DFT results

Formula; Symmetry; Case; Method; Remark; Result
Co9Ru9InGaAl16; Pmmm; (001) surface; RPBE; -; H adsorption energy (RPBE) -0.47 eV
AsLaSrTe (11-20) surface; R3m; -; RPBE; relaxed again to a volume 10% larger than its try's; H adsorption energy (RPBE) 0.60 eV
Co2Ni5 (201) surface; C2/c; -; RPBE; -; "H adsorption energy (RPBE) -0.40 eV; energy of adsorption of OH (GGA-RPBE) -0.06 eV; RPBE-calculated ΔE_ads(H) − ΔE_ads(OH) -0.34 eV"
Ga2SnTa5 (100) surface; Fmmm; -; RPBE; -; "H adsorption energy (RPBE) -0.90 eV; energy of adsorption of OH (GGA-RPBE) -1.48 eV; RPBE-calculated ΔE_ads(H) − ΔE_ads(OH) 0.59 eV"
GePd3SbSn (001) surface; Pnma; slab: large; RPBE; -; "H adsorption energy (RPBE) 0.23 eV; energy of adsorption of CO (GGA-RPBE) -0.57 eV; RPBE-calculated ΔE_ads(H) − ΔE_ads(CO) 0.80 eV"
Cu7NiO4 (11-20) surface; R-3m; slab: large; RPBE; relaxed again to a volume 9% larger than its try's; "H adsorption energy (RPBE) -0.45 eV; Cl adsorption energy (RPBE) -1.45 eV; ΔE_H* − ΔE_Cl* (RPBE) 1.00 eV"
LuNiSn (101) surface; Pnma; -; RPBE; -; H adsorption energy (RPBE) -0.71 eV
NaPd4Si4Sr (001) surface; P4/mmm; -; RPBE; -; "H adsorption energy (RPBE) -0.18 eV; energy of adsorption of CO (GGA-RPBE) -0.50 eV; RPBE-calculated ΔE_ads(H) − ΔE_ads(CO) 0.32 eV"
CuNaPt (011) surface; Imma; -; RPBE; -; "H adsorption energy (RPBE) -0.54 eV; energy of adsorption of OH (GGA-RPBE) -0.35 eV; RPBE-calculated ΔE_ads(H) − ΔE_ads(OH) -0.19 eV"
Ga2Ti4N3; P-3m1; (0001) surface, slab: large; RPBE; -; H adsorption energy (RPBE) -0.26 eV
LiN6Ti5; C2/m; -; RPBE; -; H adsorption energy (RPBE) 0.15 eV
CaN7Nd6 (3-2-12) surface; R-3; slab: large; RPBE; -; "H adsorption energy (RPBE) -1.67 eV; Cl adsorption energy (RPBE) -0.62 eV; ΔE_H* − ΔE_Cl* (RPBE) -1.05 eV"
Bi15Ni26S16 (001) surface; P1; -; RPBE; relaxed again to a volume 9% larger than its try's; H adsorption energy (RPBE) -0.11 eV
BiRu3Sb5 (310) surface; Pmn2_1; -; RPBE; -; H adsorption energy (RPBE) -0.23 eV
Ca2Ni3 (0001) surface; P-3m1; slab: large; RPBE; -; "H adsorption energy (RPBE) -0.46 eV; energy of adsorption of CO (GGA-RPBE) -1.01 eV; RPBE-calculated ΔE_ads(H) − ΔE_ads(CO) 0.55 eV"
CuGa2Ta (111) surface; P4/mmm; -; RPBE; -; "H adsorption energy (RPBE) -0.43 eV; energy of adsorption of OH (GGA-RPBE) -0.88 eV; RPBE-calculated ΔE_ads(H) − ΔE_ads(OH) 0.44 eV"
Ba21F12OS8Se6 (2-1-14) surface; P31m; -; RPBE; -; H adsorption energy (RPBE) 0.10 eV
Mn (110) surface; I-43m; -; RPBE; relaxed again to an a axis 7% shorter than its try's; "H adsorption energy (RPBE) -0.69 eV; N adsorption energy (RPBE) -1.51 eV; ΔE_H* − ΔE_N* (RPBE) 0.83 eV"
Al5Mn2Ni3 (113) surface; C2/m; slab: large; RPBE; -; "H adsorption energy (RPBE) -0.32 eV; N adsorption energy (RPBE) -0.87 eV; ΔE_H* − ΔE_N* (RPBE) 0.56 eV"
Ni2Pd (001) surface; P2/m; slab: large; RPBE; -; "H adsorption energy (RPBE) -0.23 eV; O adsorption energy (RPBE) 0.87 eV; ΔE_H* − ΔE_O* (RPBE) -1.10 eV"
Mg9Pd3Sr (010) surface; C2/m; -; RPBE; -; "H adsorption energy (RPBE) -0.20 eV; energy of adsorption of CO (GGA-RPBE) -0.86 eV; RPBE-calculated ΔE_ads(H) − ΔE_ads(CO) 0.66 eV"
Co5Ga4Ge (31-2) surface; C2/m; -; RPBE; -; "H adsorption energy (RPBE) -0.21 eV; Cl adsorption energy (RPBE) -0.57 eV; ΔE_H* − ΔE_Cl* (RPBE) 0.36 eV"
Hf5NbC6; P-3m1; (10-14) surface; RPBE; -; H adsorption energy (RPBE) -0.38 eV
IrRu (0001) surface; R-3m; slab: large; RPBE; -; H adsorption energy (RPBE) -0.27 eV
As3Fe3GeMn (10-1) surface; Pm; slab: large; RPBE; -; "H adsorption energy (RPBE) -0.14 eV; S adsorption energy (RPBE) -0.95 eV; ΔE_H* − ΔE_S* (RPBE) 0.82 eV"
Pd2SiZn; P2_1; -; RPBE; -; "H adsorption energy (RPBE) 0.15 eV; energy of adsorption of CO (GGA-RPBE) -0.78 eV"
UMgPt6; P4/mmm; (201) surface; RPBE; -; "H adsorption energy (RPBE) -0.43 eV; S adsorption energy (RPBE) -1.55 eV; ΔE_H* − ΔE_S* (RPBE) 1.12 eV"
HgZn36Mn2PtTe40; Pm; (010) surface; RPBE; relaxed again to a volume 9% larger than its try's; "H adsorption energy (RPBE) -0.05 eV; energy of adsorption of CO (GGA-RPBE) -1.06 eV; RPBE-calculated ΔE_ads(H) − ΔE_ads(CO) 1.01 eV"
Cu4P2Y (211) surface; P4_2/mnm; -; RPBE; -; "H adsorption energy (RPBE) -0.40 eV; energy of adsorption of CH3 (GGA-RPBE) 0.62 eV; RPBE-calculated ΔE_ads(H) − ΔE_ads(CH3) -1.03 eV"
As17Si18TeV18 (001) surface; Cmm2; slab: large; RPBE; -; "H adsorption energy (RPBE) 0.08 eV; energy of adsorption of OH (GGA-RPBE) 0.41 eV; RPBE-calculated ΔE_ads(H) − ΔE_ads(OH) -0.33 eV"
HfTi3N4; I4/mmm; (100) surface, slab: large; RPBE; -; H adsorption energy (RPBE) -0.13 eV
CHf2N2Sc (001) surface; P4/nmm; slab: large; RPBE; -; H adsorption energy (RPBE) 0.12 eV